Calculated properties

[r2SCAN] La2ZnVO6 (R-3), Zn-site Cu (Cu_Zn), 1 in 4: lattice constant a = 5.600 Å, lattice constant c = 13.30 Å, mean distance from the doped site to its 6 nearest neighbours = 2.108 Å, change in volume per atom = 0.088 %
[r2SCAN] Mg4Pd5Cu (P4/mmm), Pd-site Ag (Ag_Pd) (next to 4 Cu, 4 Mg and 6 Pd), 1 in 20: substitution energy = 0.82 eV
[r2SCAN] Hf2Nb4CN5 (P3m1), neutral N vacancy (V_N) (site 1 of 5), 48-atom cell: mean outward shift of the defect site's first shell of neighbours = 0.002 Å, largest shift of a host atom = 0.079 Å
[PET-OMat-S+D3(BJ) (machine-learned potential)] MgAg2GeTe4 (I-42m), neutral antisite Ge on the Mg sublattice (Ge_Mg), 32-atom cell, from the pure elements: defect formation energy = 1.89 eV
[r2SCAN+rVV10] Ti4CrCN4 (C2/m), neutral Ti vacancy (V_Ti) (next to 1 C and 5 N), 30-atom cell (remark: not the ground state): spin polarisation near the Fermi level = -9.86 %, net spin moment of the cell = 6.109 μB, largest spin moment on one atom = 2.310 μB
[HSE06] MgCd2S2Se (Imm2), (100) surface, 8.3 Å film: electron affinity = 3.76 eV
[PBEsol] SrIrNiZn (R3m): calculated band gap = 0.00 eV
[HSE06] Ca4O3F2 (C2/m): energy of formation = -3.30 eV/atom
[DD-r2SCANH] UI2O8 (P21/c), O-site Cl (Cl_O) (site 2 of 4), 1 in 32 (remark: doubtful): calculated widest gap near the Fermi level = 3.606 eV
[r2SCAN] SnGe5 (P3m1), Sn-site Bi (Bi_Sn) (site 1 of 2), 1 in 8: calculated gap between filled and empty levels = 0.000 eV
[MS-B86bl] (11-20)-oriented TiAuAl surface (P-6m2), 8.7 Å film (remark: doubtful: it includes the strain energy of another functional's geometry): surface energy = 1.75 J/m2
[r2SCAN+rVV10] MgPdGa (P-62m): calculated band gap = 0.00 eV